Simulation summary

formula & space group & method & width of hyperbolic range [eV] & mean interband ε2 from 800 to 2500 nm \\
\hline
Ba2Sn4Bi5 & C2/m & r²SCAN+rVV10 & 0.00 & 50 \\
Mg2InN & R-3m & r2SCAN meta-GGA & 1.86 & 34 \\
Sr2Pt6GeAs & C2/m & r2SCAN meta-GGA & 0.00 & 29 \\
Nb6Mo5Ga & Immm & r2SCAN meta-GGA & 0.00 & 61 \\
La2AuAl7 & P4mm & r2SCAN meta-GGA & 0.00 & 50 \\
La2Fe3Co & R-3m & r2SCAN meta-GGA & 0.00 & 44 \\
Mg2Ag5In & Pbam & r2SCAN meta-GGA & 0.00 & 26 \\
ScAg3In & Cmcm & r2SCAN meta-GGA & 0.00 & 32 \\